Relaxed structures from a DFT study of W on Ge's site in Ge4SeS3 (P-1)

They can include metastable forms and reference structures, such as a clean host or a free molecule. Learned potentials proposed many of the starting structures, and made any amorphous part.

A periodic cell (Ge31S24Se8W, charge +4), relaxed in r2SCAN+rVV10 with forces of up to 0.11 eV/Å left:
64
Lattice="2.3529 -11.3034 -0.0003 -11.5463 -0.0593 -0.0006 -3.515 2.8268 -10.6645" pbc="T T T"
Ge -1.445 -7.49 -10.151
Ge -10.324 -4.201 -10.111
S -12.733 -5.013 -9.396
Ge -7.932 -1.724 -9.422
Ge -5.707 0.934 -9.356
S -3.603 -7.953 -9.253
Ge -6.902 -7.371 -9.32
Ge -11.496 1.066 -9.261
S -10.346 -1.982 -9.245
Ge -2.203 -1.782 -9.247
Ge -4.467 -4.641 -9.137
S -9.315 -7.773 -9.035
S -8.054 0.633 -9.029
S -4.527 -2.261 -8.901
S -13.864 0.56 -8.91
S -6.884 -4.964 -8.836
W -1.062 -5.027 -7.249
Se -0.829 -7.509 -7.045
S -10.28 -4.816 -7.031
Se -6.313 -7.795 -6.87
S -3.456 -5.19 -6.862
Se -7.507 -2.126 -6.878
S -10.917 0.607 -6.932
S -5.181 0.644 -6.946
Ge -3.75 -7.588 -6.829
Ge -9.871 -7.205 -6.82
Se -1.481 -2.549 -6.838
Ge -10.619 -1.805 -6.816
Ge -8.54 0.986 -6.633
Ge -2.882 1.035 -6.585
Ge -7.505 -4.571 -6.536
Ge -4.998 -1.764 -6.529
Ge -9.835 -9.569 -3.969
Ge -4.103 -9.535 -4.014
Ge -5.333 -3.887 -3.962
Ge -8.839 -1.162 -3.995
Ge -7.67 -6.851 -3.936
Ge -1.955 -6.715 -3.852
Ge -3.107 -1.1 -3.949
Ge -11.136 -3.857 -3.848
S -1.741 -9.123 -3.67
Se -10.972 -6.392 -3.654
Se -5.19 -6.411 -3.691
Se -12.131 -0.783 -3.702
Se -6.336 -0.754 -3.722
S -7.483 -9.235 -3.646
S -8.749 -3.559 -3.631
S -2.983 -3.484 -3.62
S -4.578 -9.209 -1.599
S 1.105 -9.156 -1.553
S -5.817 -3.531 -1.628
S -9.223 -0.736 -1.581
S -3.495 -0.664 -1.617
S -8.098 -6.314 -1.521
S -2.371 -6.301 -1.459
S -0.067 -3.445 -1.45
Ge -6.952 -9.631 -1.323
Ge -1.344 -9.565 -1.309
Ge -4.675 -6.848 -1.282
Ge -8.201 -3.835 -1.279
Ge -11.545 -1.136 -1.307
Ge 1.006 -6.693 -1.207
Ge -2.51 -3.835 -1.24
Ge -5.855 -1.113 -1.215

A periodic cell (Ge31S24Se8W, charge +2, atomic moments summing to 1.7 μB), relaxed in r2SCAN+rVV10:
64
Lattice="2.3529 -11.3034 -0.0003 -11.5463 -0.0593 -0.0006 -3.515 2.8268 -10.6645" pbc="T T T"
Ge -1.296 -7.43 -9.799
Ge -10.271 -4.51 -9.617
Ge -6.89 -7.394 -9.381
Ge -7.985 -1.76 -9.433
Ge -5.729 0.966 -9.375
S -12.69 -4.981 -9.305
Ge -2.235 -1.783 -9.266
Ge -11.493 0.993 -9.283
S -3.542 -7.912 -9.183
Ge -4.533 -4.643 -9.246
S -9.261 -7.868 -9.064
S -10.361 -2.151 -9.137
S -8.097 0.633 -9.059
S -4.576 -2.243 -8.982
S -6.949 -4.977 -8.908
S -13.88 0.561 -8.924
Se -0.698 -7.554 -7.117
S -10.151 -4.985 -7.131
W -1.238 -4.982 -7.056
S -3.65 -5.147 -6.957
S -10.94 0.584 -6.952
S -5.227 0.624 -6.971
Se -6.345 -7.797 -6.919
Se -7.522 -2.125 -6.895
Ge -3.81 -7.538 -6.751
Ge -9.73 -7.361 -6.766
Se -1.549 -2.481 -6.827
Ge -10.656 -1.815 -6.721
Ge -8.563 0.987 -6.663
Ge -7.607 -4.602 -6.586
Ge -5.004 -1.792 -6.608
Ge -2.937 1.076 -6.587
Ge -4.149 -9.493 -3.998
Ge -5.325 -3.861 -3.959
Ge -8.83 -1.131 -3.981
Ge -9.87 -9.543 -3.949
Ge -7.683 -6.79 -3.931
Ge -1.903 -6.652 -3.944
Ge -11.1 -3.852 -3.903
Ge -3.097 -1.067 -3.937
S -1.774 -9.058 -3.721
Se -10.922 -6.39 -3.738
Se -5.164 -6.382 -3.74
Se -12.125 -0.771 -3.686
Se -6.326 -0.722 -3.73
S -7.51 -9.196 -3.645
S -8.729 -3.534 -3.645
S -2.972 -3.45 -3.626
S -4.588 -9.174 -1.604
S 1.123 -9.128 -1.571
S -8.08 -6.354 -1.552
S -2.303 -6.277 -1.585
S -5.807 -3.522 -1.599
S -9.204 -0.715 -1.584
S -3.494 -0.619 -1.602
S -0.025 -3.451 -1.515
Ge -6.956 -9.595 -1.313
Ge -1.299 -9.503 -1.335
Ge -10.493 -6.753 -1.268
Ge -4.673 -6.755 -1.269
Ge -8.183 -3.92 -1.275
Ge -2.444 -3.85 -1.276
Ge -11.54 -1.113 -1.255
Ge -5.859 -1.094 -1.233

A periodic cell (Ge31S24Se8W, atomic moments summing to 1.7 μB), relaxed in r2SCAN+rVV10 with forces of up to 0.12 eV/Å left:
64
Lattice="2.3529 -11.3034 -0.0003 -11.5463 -0.0593 -0.0006 -3.515 2.8268 -10.6645" pbc="T T T"
Ge -6.781 -7.453 -9.42
Ge -8.036 -1.802 -9.407
Ge -11.421 0.964 -9.364
Ge -5.674 1.089 -9.353
Ge -2.164 -1.86 -9.273
Ge -1.11 -7.152 -9.201
Ge -4.383 -4.653 -9.203
S -9.165 -7.906 -9.106
S -6.792 -5.031 -9.05
Ge -10.483 -4.665 -9.124
S -4.569 -2.221 -9.087
S -13.803 0.53 -9.069
S -8.071 0.633 -9.087
S -3.447 -7.793 -8.989
S -10.409 -2.226 -9.007
S -12.711 -4.957 -8.222
S -10.896 0.619 -7.005
S -5.135 0.639 -7.026
Se -0.483 -7.853 -6.888
Se -6.343 -7.835 -6.93
S -9.619 -5.107 -6.938
Se -7.491 -2.176 -6.942
S -4.026 -4.989 -6.775
Ge -9.507 -7.527 -6.736
Ge -7.279 -4.701 -6.674
Se -1.74 -2.048 -6.739
Ge -4.994 -1.757 -6.746
Ge -2.742 0.947 -6.7
Ge -8.524 0.955 -6.711
Ge -3.852 -7.384 -6.603
Ge -10.782 -1.765 -6.645
W -1.886 -4.405 -5.799
Ge -1.78 -6.515 -4.15
Ge -11.302 -4.115 -4.153
Ge -5.49 -3.874 -4.065
Ge -9.905 -9.541 -3.998
Ge -4.151 -9.469 -4.031
Ge -7.696 -6.802 -3.99
Ge -8.933 -1.129 -4.019
Ge -3.147 -0.935 -4.03
S -1.794 -9.03 -3.778
Se -10.857 -6.52 -3.756
S -8.876 -3.541 -3.783
S -3.053 -3.434 -3.826
Se -6.397 -0.714 -3.79
S -7.534 -9.196 -3.695
Se -5.2 -6.383 -3.747
Se -12.156 -0.759 -3.747
S -2.316 -6.234 -1.81
S -0.116 -3.538 -1.817
S -5.885 -3.517 -1.685
S -3.533 -0.615 -1.657
S -4.597 -9.176 -1.641
S 1.151 -9.165 -1.614
S -8.075 -6.356 -1.606
S -9.266 -0.724 -1.634
Ge -1.271 -9.465 -1.412
Ge -8.293 -3.924 -1.417
Ge -2.457 -3.874 -1.428
Ge -7.011 -9.586 -1.328
Ge -10.436 -6.81 -1.252
Ge -4.666 -6.763 -1.293
Ge -11.637 -1.163 -1.295
Ge -5.912 -1.085 -1.314

A periodic cell (Ge31S24Se8W, charge -2), relaxed in r2SCAN+rVV10 with forces of up to 0.28 eV/Å left:
64
Lattice="2.3529 -11.3034 -0.0003 -11.5463 -0.0593 -0.0006 -3.515 2.8268 -10.6645" pbc="T T T"
Ge -6.762 -7.454 -9.441
Ge -7.99 -1.833 -9.427
Ge -11.408 0.974 -9.389
Ge -5.626 1.069 -9.376
Ge -13.621 -1.94 -9.306
Ge -1.091 -7.118 -9.215
Ge -4.328 -4.693 -9.211
S -9.151 -7.896 -9.121
S -6.761 -5.045 -9.079
Ge -10.513 -4.669 -9.118
S -4.489 -2.265 -9.092
S -13.77 0.513 -9.091
S -8.025 0.605 -9.1
S -3.416 -7.814 -9.004
S -10.375 -2.23 -9
S -12.742 -4.929 -8.178
Se -6.319 -7.858 -6.951
S -9.591 -5.108 -6.964
Se -7.434 -2.199 -6.959
S -10.864 0.626 -7.03
S -5.088 0.61 -7.044
Se -0.465 -7.873 -6.93
S -4.088 -4.995 -6.771
Ge -4.928 -1.791 -6.762
Ge -9.502 -7.518 -6.748
Ge -7.236 -4.723 -6.683
Se -1.72 -1.99 -6.746
Ge -8.499 0.943 -6.727
Ge -2.698 0.926 -6.701
Ge -3.815 -7.38 -6.605
Ge -10.762 -1.77 -6.644
W -1.938 -4.335 -5.808
Ge -1.751 -6.297 -4.304
Ge -11.493 -4.148 -4.303
Ge -9.937 -9.511 -3.983
Ge -4.065 -9.484 -4.021
Ge -7.714 -6.778 -3.981
Ge -5.557 -3.832 -4.039
Ge -8.928 -1.169 -3.995
Ge -3.212 -0.898 -4.025
S -3.129 -3.363 -3.937
Se -5.229 -6.366 -3.759
Se -12.194 -0.718 -3.759
Se -6.383 -0.738 -3.773
S -7.549 -9.178 -3.698
S -1.756 -9.104 -3.749
Se -10.863 -6.484 -3.745
S -8.85 -3.515 -3.744
S -2.346 -6.171 -1.897
S -0.205 -3.509 -1.88
S -5.874 -3.532 -1.656
S -4.592 -9.166 -1.647
S 1.134 -9.136 -1.607
S -8.108 -6.331 -1.603
S -9.284 -0.707 -1.624
S -3.522 -0.645 -1.631
Ge -2.541 -3.824 -1.51
Ge -1.299 -9.475 -1.437
Ge -8.326 -3.89 -1.43
Ge -7.017 -9.569 -1.343
Ge -10.488 -6.763 -1.251
Ge -4.646 -6.739 -1.328
Ge -5.891 -1.11 -1.298
Ge -0.132 -1.115 -1.322

A periodic cell (Ge31S24Se8W, charge -1, atomic moments summing to 0.9 μB), relaxed in r2SCAN+rVV10 with forces of up to 0.27 eV/Å left:
64
Lattice="2.3529 -11.3034 -0.0003 -11.5463 -0.0593 -0.0006 -3.515 2.8268 -10.6645" pbc="T T T"
Ge -6.773 -7.451 -9.439
Ge -8 -1.822 -9.43
Ge -11.411 0.977 -9.384
Ge -5.637 1.074 -9.375
Ge -13.657 -1.932 -9.281
Ge -1.104 -7.103 -9.217
Ge -4.351 -4.676 -9.207
S -9.158 -7.896 -9.115
S -6.779 -5.038 -9.079
Ge -10.503 -4.656 -9.134
S -4.514 -2.248 -9.078
S -13.784 0.535 -9.097
S -8.035 0.616 -9.108
S -3.43 -7.8 -9.021
S -10.382 -2.22 -9.017
S -12.748 -4.907 -8.218
S -9.613 -5.094 -6.963
Se -7.451 -2.186 -6.96
S -10.863 0.625 -7.027
S -5.103 0.625 -7.043
Se -6.322 -7.848 -6.949
Se -0.489 -7.841 -6.92
S -4.055 -5.009 -6.78
Ge -9.518 -7.506 -6.745
Ge -7.26 -4.713 -6.699
Se -1.709 -1.995 -6.743
Ge -10.745 -1.76 -6.663
Ge -4.952 -1.775 -6.745
Ge -8.496 0.949 -6.733
Ge -2.714 0.959 -6.728
Ge -3.826 -7.403 -6.63
W -1.94 -4.328 -5.771
Ge -11.433 -4.167 -4.265
Ge -1.728 -6.355 -4.25
Ge -9.915 -9.533 -3.995
Ge -4.085 -9.479 -4.037
Ge -7.699 -6.799 -3.986
Ge -5.545 -3.843 -4.045
Ge -8.927 -1.163 -4.019
Ge -3.204 -0.889 -4.016
S -3.124 -3.373 -3.871
S -1.759 -9.091 -3.77
Se -10.856 -6.507 -3.756
Se -5.222 -6.372 -3.752
S -8.849 -3.534 -3.778
Se -12.184 -0.737 -3.758
Se -6.388 -0.73 -3.785
S -7.535 -9.194 -3.703
S -2.329 -6.19 -1.866
S -0.174 -3.525 -1.858
S -4.585 -9.172 -1.654
S -5.894 -3.522 -1.663
S 1.142 -9.147 -1.619
S -8.103 -6.344 -1.607
S -9.272 -0.722 -1.641
S -3.531 -0.633 -1.636
Ge -2.499 -3.844 -1.455
Ge -1.288 -9.468 -1.439
Ge -8.324 -3.902 -1.443
Ge -7.004 -9.583 -1.348
Ge -4.644 -6.752 -1.314
Ge -11.657 -1.178 -1.32
Ge -5.909 -1.092 -1.304
Ge -10.465 -6.793 -1.249

A periodic cell (Ge31S24Se8W, charge -1, atomic moments summing to 2.4 μB), relaxed in r2SCAN+rVV10:
64
Lattice="2.3529 -11.3034 -0.0003 -11.5463 -0.0593 -0.0006 -3.515 2.8268 -10.6645" pbc="T T T"
Ge -6.785 -7.42 -9.449
Ge -8.016 -1.799 -9.424
Ge -11.424 1.015 -9.375
Ge -5.644 1.088 -9.368
Ge -13.714 -1.846 -9.321
Ge -1.09 -7.118 -9.212
Ge -10.491 -4.628 -9.153
Ge -4.38 -4.615 -9.23
S -9.168 -7.865 -9.112
S -6.797 -5.005 -9.068
S -4.563 -2.191 -9.078
S -13.814 0.613 -9.085
S -8.045 0.64 -9.088
S -3.419 -7.791 -9.035
S -10.394 -2.196 -9.032
S -12.723 -4.901 -8.264
Se -6.324 -7.806 -6.958
S -9.632 -5.074 -6.958
S -10.868 0.654 -7.023
S -5.122 0.656 -7.018
Se -0.504 -7.809 -6.881
Se -7.483 -2.157 -6.948
S -4.044 -4.96 -6.809
Se -1.726 -1.939 -6.817
Ge -9.521 -7.485 -6.729
Ge -7.285 -4.683 -6.682
Ge -10.779 -1.738 -6.67
Ge -4.982 -1.741 -6.722
Ge -8.502 0.988 -6.718
Ge -2.726 0.976 -6.707
Ge -3.833 -7.358 -6.635
W -1.917 -4.307 -5.83
Ge -1.859 -6.486 -4.357
Ge -11.375 -4.161 -4.169
Ge -5.479 -3.884 -4.063
Ge -9.91 -9.518 -3.98
Ge -3.926 -9.529 -4.036
Ge -7.705 -6.777 -3.989
Ge -8.954 -1.134 -4.013
Ge -3.268 -0.796 -3.96
Se -10.884 -6.535 -3.804
Se -5.211 -6.392 -3.759
S -8.908 -3.529 -3.79
S -3.084 -3.421 -3.838
Se -6.42 -0.771 -3.769
Se -12.22 -0.732 -3.775
S -1.564 -9.435 -3.718
S -7.518 -9.175 -3.719
S -2.309 -6.267 -1.864
S -0.154 -3.548 -1.844
S -4.524 -9.19 -1.676
S -5.895 -3.549 -1.676
S 1.203 -9.174 -1.593
S -8.116 -6.333 -1.612
S -3.509 -0.763 -1.551
S -9.306 -0.704 -1.641
Ge -2.499 -3.933 -1.463
Ge -6.962 -9.561 -1.376
Ge -1.226 -9.587 -1.382
Ge -8.318 -3.91 -1.438
Ge -10.489 -6.81 -1.304
Ge -4.605 -6.778 -1.318
Ge -5.908 -1.139 -1.28
Ge -0.149 -1.103 -1.341

A periodic cell (Ge31S24Se8W, charge +1, atomic moments summing to 2.5 μB), relaxed in r2SCAN+rVV10 with forces of up to 0.10 eV/Å left:
64
Lattice="2.3529 -11.3034 -0.0003 -11.5463 -0.0593 -0.0006 -3.515 2.8268 -10.6645" pbc="T T T"
Ge -1.21 -7.396 -9.751
Ge -10.315 -4.542 -9.591
Ge -6.868 -7.396 -9.369
Ge -8.001 -1.767 -9.427
Ge -5.709 0.997 -9.373
Ge -2.211 -1.799 -9.31
Ge -11.486 1 -9.306
S -12.697 -5.02 -9.238
Ge -4.508 -4.653 -9.216
S -9.24 -7.863 -9.074
S -3.505 -7.888 -9.143
S -10.38 -2.16 -9.125
S -8.088 0.637 -9.063
S -4.576 -2.251 -9.001
S -13.868 0.569 -8.964
S -6.938 -4.985 -8.899
Se -0.668 -7.593 -7.11
S -10.142 -4.991 -7.116
S -10.936 0.606 -6.972
S -5.206 0.623 -6.981
Se -6.341 -7.8 -6.908
S -3.683 -5.13 -6.915
W -1.249 -4.947 -6.91
Se -1.604 -2.401 -6.854
Se -7.525 -2.119 -6.898
Ge -9.719 -7.37 -6.765
Ge -3.805 -7.517 -6.731
Ge -10.716 -1.799 -6.722
Ge -8.562 0.985 -6.677
Ge -7.615 -4.597 -6.583
Ge -4.996 -1.791 -6.637
Ge -2.897 1.076 -6.626
Ge -4.157 -9.496 -3.992
Ge -1.881 -6.673 -3.965
Ge -5.322 -3.862 -3.966
Ge -8.853 -1.117 -3.976
Ge -3.092 -1.074 -3.954
Ge -9.892 -9.539 -3.945
Ge -7.689 -6.779 -3.923
Ge -11.116 -3.888 -3.95
S -1.777 -9.074 -3.722
Se -10.905 -6.415 -3.732
Se -5.169 -6.383 -3.735
S -8.75 -3.526 -3.67
Se -12.122 -0.763 -3.738
Se -6.34 -0.723 -3.733
S -7.53 -9.183 -3.64
S -2.97 -3.462 -3.633
S -4.593 -9.171 -1.598
S 1.132 -9.128 -1.559
S -2.297 -6.295 -1.608
S -5.806 -3.514 -1.607
S -0.02 -3.508 -1.588
S -9.241 -0.707 -1.587
S -3.491 -0.617 -1.604
S -8.084 -6.339 -1.542
Ge -6.971 -9.598 -1.305
Ge -1.287 -9.5 -1.327
Ge -4.669 -6.753 -1.26
Ge -8.19 -3.901 -1.287
Ge -2.421 -3.874 -1.29
Ge -11.607 -1.145 -1.271
Ge -10.487 -6.746 -1.237
Ge -5.857 -1.087 -1.239

A periodic cell (Ge31S24Se8W, charge +3, atomic moments summing to 0.9 μB), relaxed in r2SCAN+rVV10:
64
Lattice="2.3529 -11.3034 -0.0003 -11.5463 -0.0593 -0.0006 -3.515 2.8268 -10.6645" pbc="T T T"
Ge -10.357 -4.261 -10.064
Ge -1.387 -7.463 -10.011
S -12.809 -4.977 -9.393
Ge -7.951 -1.733 -9.421
Ge -5.711 0.952 -9.356
Ge -6.874 -7.389 -9.325
Ge -2.214 -1.751 -9.257
Ge -11.474 1.046 -9.264
S -3.564 -7.939 -9.2
S -10.348 -2.036 -9.215
Ge -4.502 -4.641 -9.14
S -9.244 -7.827 -9.026
S -8.069 0.639 -9.04
S -6.922 -4.972 -8.861
S -4.552 -2.247 -8.936
S -13.864 0.586 -8.92
Se -0.708 -7.527 -7.166
W -1.145 -4.972 -7.227
S -10.255 -4.948 -7.118
S -5.208 0.635 -6.955
Se -6.299 -7.787 -6.872
S -3.532 -5.18 -6.879
Se -7.519 -2.118 -6.881
S -10.921 0.594 -6.935
Ge -3.743 -7.586 -6.754
Se -1.497 -2.489 -6.849
Ge -10.623 -1.817 -6.772
Ge -9.772 -7.297 -6.746
Ge -7.648 -4.583 -6.584
Ge -4.995 -1.777 -6.572
Ge -8.547 0.99 -6.641
Ge -2.912 1.114 -6.599
Ge -9.861 -9.563 -3.973
Ge -4.116 -9.539 -4.016
Ge -7.665 -6.834 -3.954
Ge -8.824 -1.15 -3.994
Ge -1.952 -6.712 -3.888
Ge -5.326 -3.876 -3.942
Ge -11.121 -3.849 -3.879
Ge -3.103 -1.096 -3.933
S -7.501 -9.22 -3.65
S -1.753 -9.114 -3.68
Se -10.965 -6.392 -3.705
Se -5.181 -6.409 -3.678
Se -12.125 -0.782 -3.68
Se -6.323 -0.755 -3.708
S -8.74 -3.549 -3.627
S -2.968 -3.479 -3.605
S -4.577 -9.21 -1.601
S 1.109 -9.146 -1.564
S -5.811 -3.531 -1.599
S -9.217 -0.724 -1.582
S -3.485 -0.655 -1.593
S -8.102 -6.316 -1.523
S -2.345 -6.309 -1.489
S -0.049 -3.449 -1.476
Ge -6.951 -9.621 -1.328
Ge -1.32 -9.553 -1.305
Ge -4.667 -6.842 -1.265
Ge 0.998 -6.694 -1.252
Ge -8.196 -3.846 -1.263
Ge -11.541 -1.126 -1.272
Ge -2.484 -3.846 -1.239
Ge -5.847 -1.11 -1.196

A periodic cell (Ge31S24Se8W, charge +4), relaxed in r2SCAN+rVV10 with forces of up to 0.10 eV/Å left:
64
Lattice="2.3529 -11.3034 -0.0003 -11.5463 -0.0593 -0.0006 -3.515 2.8268 -10.6645" pbc="T T T"
Ge -6.854 -7.154 -10.02
Ge -2.497 -1.755 -9.875
Ge -4.586 -4.543 -9.611
Ge -7.995 -1.808 -9.427
Ge -11.697 1.149 -9.434
S -6.921 -4.926 -9.195
Ge -10.037 -4.679 -9.235
S -4.714 -2.174 -9.181
Ge -5.608 0.826 -9.244
S -9.741 -7.724 -9.088
S -10.36 -2.299 -9.089
S -8.014 0.613 -9.085
S -2.897 -8.048 -8.993
S -12.346 -5.543 -8.988
S -14.126 1.04 -9.008
W -12.126 -7.843 -8.703
Se -6.387 -7.769 -7.325
S -3.931 -5.046 -7.194
Se -1.815 -2.085 -7.237
S -11.029 0.681 -7.15
S -9.577 -5.045 -6.878
Se -7.502 -2.18 -6.933
S -5.166 0.489 -6.865
Ge -10.876 -1.725 -6.783
Ge -8.646 1.056 -6.786
Ge -9.278 -7.382 -6.69
Ge -3.941 -7.379 -6.704
Ge -7.194 -4.663 -6.704
Ge -1.67 -4.566 -6.706
Ge -5.004 -1.927 -6.702
Ge -2.834 0.695 -6.603
Se -0.442 -7.867 -6.403
Ge -7.714 -6.808 -3.968
Ge -5.31 -3.869 -4.028
Ge -8.827 -1.15 -4.011
Ge -3.061 -1.074 -4
Ge -4.133 -9.558 -3.924
Ge -9.958 -9.483 -3.881
Ge -11.058 -3.854 -3.91
Ge -1.98 -6.674 -3.793
Se -5.196 -6.416 -3.829
Se -12.126 -0.717 -3.783
S -7.566 -9.183 -3.68
S -8.685 -3.553 -3.652
S -2.921 -3.468 -3.743
Se -6.315 -0.767 -3.724
Se -11.006 -6.354 -3.551
S -1.804 -9.103 -3.491
S -4.685 -9.164 -1.559
S -8.07 -6.363 -1.593
S -5.736 -3.579 -1.635
S -9.269 -0.691 -1.642
S -3.457 -0.682 -1.624
S 1.122 -9.126 -1.456
S -2.398 -6.256 -1.499
S -0.05 -3.411 -1.544
Ge -7.092 -9.59 -1.346
Ge -1.213 -9.638 -1.256
Ge -4.79 -6.7 -1.279
Ge -8.125 -3.91 -1.326
Ge -2.483 -3.798 -1.329
Ge -5.848 -1.19 -1.271
Ge -11.644 -1.04 -1.312
Ge -10.379 -6.777 -1.173

A periodic cell (Ge31S24Se8W, charge +2, atomic moments summing to 1.7 μB), relaxed in r2SCAN+rVV10 with forces of up to 0.19 eV/Å left:
64
Lattice="2.3529 -11.3034 -0.0003 -11.5463 -0.0593 -0.0006 -3.515 2.8268 -10.6645" pbc="T T T"
W -1.394 -7.199 -10.051
Ge -6.789 -7.433 -9.443
Ge -10.272 -4.623 -9.418
Ge -4.577 -4.54 -9.407
Ge -8.007 -1.836 -9.401
Ge -2.221 -1.797 -9.409
Ge -5.705 0.914 -9.417
S -3.468 -7.859 -9.27
Ge -11.336 0.917 -9.31
S -12.727 -5 -9.242
S -9.099 -7.936 -9.113
S -6.927 -5.014 -9.064
S -10.385 -2.236 -9.073
S -4.623 -2.141 -9.068
S -13.755 0.526 -9.118
S -8.066 0.584 -9.079
Se -0.581 -7.75 -7.667
S -9.791 -5.055 -7.065
S -5.149 0.687 -7.066
S -3.981 -4.997 -7.042
Se -6.275 -7.824 -6.923
Se -7.514 -2.169 -6.895
Se -1.73 -2.157 -6.913
S -10.864 0.572 -6.939
Ge -2.784 1.128 -6.852
Ge -9.721 -7.441 -6.844
Ge -3.795 -7.347 -6.835
Ge -1.593 -4.696 -6.776
Ge -7.406 -4.703 -6.698
Ge -10.75 -1.849 -6.696
Ge -4.994 -1.726 -6.692
Ge -8.474 0.943 -6.701
Ge -5.315 -3.862 -3.957
Ge -8.824 -1.177 -4.014
Ge -3.055 -1.081 -3.954
Ge -9.86 -9.563 -3.89
Ge -4.224 -9.509 -3.866
Ge -7.727 -6.792 -3.879
Ge -1.967 -6.703 -3.863
Ge -11.112 -3.858 -3.88
Se -5.208 -6.4 -3.73
Se -6.336 -0.726 -3.709
S -1.838 -9.104 -3.576
Se -10.999 -6.4 -3.646
S -8.722 -3.559 -3.629
S -2.932 -3.482 -3.642
S -7.543 -9.197 -3.461
Se -12.096 -0.732 -3.539
S -5.776 -3.539 -1.588
S -9.162 -0.777 -1.58
S -3.488 -0.672 -1.599
S -4.721 -9.179 -1.467
S -8.08 -6.332 -1.532
S -2.373 -6.27 -1.526
S -0.051 -3.39 -1.463
S 1.151 -9.111 -1.437
Ge -1.315 -9.595 -1.254
Ge -8.16 -3.911 -1.267
Ge -2.483 -3.824 -1.268
Ge -7.043 -9.76 -1.175
Ge -4.77 -6.709 -1.215
Ge -5.85 -1.136 -1.22
Ge -10.445 -6.678 -1.13
Ge -11.463 -1.067 -1.118

A periodic cell (Ge31S24Se8W, atomic moments summing to 1.7 μB), relaxed in r2SCAN+rVV10:
64
Lattice="2.3529 -11.3034 -0.0003 -11.5463 -0.0593 -0.0006 -3.515 2.8268 -10.6645" pbc="T T T"
W -1.33 -7.175 -10.153
Ge -10.337 -4.613 -9.462
Ge -5.707 1.068 -9.457
Ge -6.765 -7.458 -9.432
Ge -4.515 -4.618 -9.363
Ge -13.739 -1.879 -9.4
Ge -8.002 -1.803 -9.41
Ge -11.334 0.909 -9.311
S -3.473 -7.851 -9.236
S -12.705 -4.985 -9.248
S -9.09 -7.953 -9.114
S -6.891 -5.032 -9.061
S -10.375 -2.206 -9.075
S -4.591 -2.204 -9.067
S -13.744 0.515 -9.12
S -8.084 0.603 -9.08
Se -0.597 -7.755 -7.654
S -9.785 -5.055 -7.103
S -5.138 0.658 -7.097
S -3.948 -5.05 -7.031
Se -6.266 -7.851 -6.929
Ge -9.76 -7.459 -6.865
Se -7.493 -2.183 -6.916
Se -1.712 -2.17 -6.908
S -10.872 0.573 -6.936
Ge -2.784 1.148 -6.864
Ge -3.736 -7.452 -6.812
Ge -1.565 -4.727 -6.81
Ge -7.417 -4.725 -6.714
Ge -10.739 -1.843 -6.703
Ge -4.972 -1.733 -6.715
Ge -8.482 0.939 -6.707
Ge -8.83 -1.157 -3.986
Ge -9.903 -9.533 -3.853
Ge -4.229 -9.481 -3.871
Ge -7.714 -6.82 -3.875
Ge -1.972 -6.698 -3.898
Ge -5.314 -3.863 -3.943
Ge -11.134 -3.838 -3.862
Ge -3.045 -1.072 -3.91
Se -10.989 -6.396 -3.715
Se -5.199 -6.398 -3.696
Se -6.335 -0.715 -3.727
S -1.831 -9.101 -3.625
S -8.729 -3.548 -3.641
S -2.937 -3.475 -3.611
Se -12.098 -0.704 -3.484
S -7.584 -9.208 -3.403
S -5.793 -3.533 -1.583
S -9.137 -0.802 -1.558
S -3.523 -0.637 -1.575
S -4.714 -9.199 -1.487
S -8.113 -6.318 -1.544
S -2.333 -6.298 -1.538
S -0.016 -3.423 -1.481
S 1.061 -9.07 -1.446
Ge -1.399 -9.532 -1.254
Ge -8.185 -3.899 -1.281
Ge -4.721 -6.784 -1.189
Ge 1.038 -6.572 -1.202
Ge -2.396 -3.857 -1.238
Ge -5.876 -1.116 -1.232
Ge -7.192 -9.82 -1.075
Ge -11.453 -0.921 -1.03

A periodic cell (Ge31S24Se8W, charge -2), relaxed in r2SCAN+rVV10 with forces of up to 0.29 eV/Å left:
64
Lattice="2.3529 -11.3034 -0.0003 -11.5463 -0.0593 -0.0006 -3.515 2.8268 -10.6645" pbc="T T T"
W -1.326 -7.146 -10.145
Ge -10.343 -4.655 -9.475
Ge -5.663 1.093 -9.499
Ge -6.688 -7.508 -9.401
Ge -13.677 -1.93 -9.394
Ge -7.989 -1.815 -9.422
Ge -4.45 -4.675 -9.313
Ge -11.283 0.884 -9.293
S -3.508 -7.845 -9.236
S -12.709 -4.923 -9.243
S -9.014 -7.987 -9.064
S -10.353 -2.213 -9.065
S -4.534 -2.247 -9.054
S -13.684 0.468 -9.1
S -8.063 0.585 -9.083
S -6.838 -5.079 -9.035
Se -0.594 -7.76 -7.691
S -9.753 -5.085 -7.114
S -5.095 0.639 -7.132
S -3.877 -5.104 -6.993
Se -6.206 -7.879 -6.885
Ge -9.765 -7.502 -6.854
Se -7.456 -2.201 -6.923
Se -1.672 -2.204 -6.884
S -10.834 0.548 -6.923
Ge -2.734 1.147 -6.874
Ge -3.664 -7.524 -6.799
Ge -1.485 -4.76 -6.786
Ge -7.396 -4.747 -6.706
Ge -10.699 -1.862 -6.687
Ge -4.931 -1.741 -6.722
Ge -8.44 0.905 -6.706
Ge -7.75 -6.837 -3.864
Ge -1.983 -6.69 -3.911
Ge -5.337 -3.854 -3.924
Ge -8.89 -1.116 -3.95
Ge -3.04 -1.046 -3.897
Ge -9.986 -9.488 -3.769
Ge -4.25 -9.444 -3.848
Ge -11.192 -3.819 -3.849
Se -11.001 -6.39 -3.749
Se -5.227 -6.384 -3.678
Se -6.369 -0.695 -3.738
S -1.842 -9.09 -3.643
S -8.769 -3.52 -3.642
S -2.963 -3.461 -3.61
S -7.665 -9.193 -3.373
Se -12.125 -0.66 -3.438
S -5.826 -3.512 -1.579
S -9.15 -0.785 -1.554
S -3.555 -0.613 -1.577
S -4.721 -9.174 -1.504
S -8.158 -6.293 -1.549
S -2.333 -6.316 -1.549
S -0.056 -3.473 -1.512
Ge -1.425 -9.48 -1.262
S 1.007 -9.037 -1.339
Ge -8.232 -3.888 -1.291
Ge -5.904 -1.081 -1.25
Ge -4.723 -6.818 -1.186
Ge 0.972 -6.536 -1.228
Ge -2.379 -3.863 -1.249
Ge -7.36 -9.847 -0.948
Ge -11.456 -0.723 -0.925
